First-principles data

crystal & case & theory & remark & mean optical dielectric constant \\
\hline
polar orthorhombic (Pca21) Hf0.5Zr0.5O2 with Gd on 12.5% of the cation sites, Ti on 6.25% of the cation sites and compensating vacancies on 3.12% of the O sites & stress-free, one quasi-random Hf13Zr13Gd4Ti2O62 cell & PBEsol & not checked against measurements; the polar phase is strongly distorted & 5.29 \\